DFT (PBEsol) predicts that the band of the symmetric N-C stretch of CH3 bonded to N (mixed with the torsion of OH bonded to Si; Si-O stretch of OH bonded to Si; the lower in wavenumber of 2 such; one mode per cell) at the reacting site after the step O-H* + SiMe2(NMe2)2 → O-SiMe(NMe2)2* + CH4 on (101) surface of α-cristobalite SiO2 with 4.9 Q³ silanols/nm² (A_cell = 1.6 nm²) (remark: not checked against measurements; the product may have lower forms; rough, from few k-points) has an IR intensity per cell summed over both in-plane directions of 130 km/mol.